Calculations on an O atom (neighbours Ga at 1.78 Å (which has 4 O), Ga at 1.83 Å (5 O)) in amorphous Ga2O3 (a-Ga2O3) (pristine, quenched model 7, 1 eV broadening, energies calibrated against the measured ZnO peak) with r2SCAN with a full core hole (remark: not checked against measurements; a learned potential made the glass) yield an O K-edge absorption intensity at the top of peak 1 of 3 (as a cross section) of 1.17 Mb, an O K-edge absorption cross section at the 2nd of 3 peaks of 0.89 Mb and a σ_peak (O K-edge XAS, peak 3 of 3) of 0.61 Mb.